Simulation summary

r2SCAN+rVV10 predicts that GeSb2Se4 (R-3m) (remark: has imaginary modes) has a most negative phonon frequency of -31 1/cm.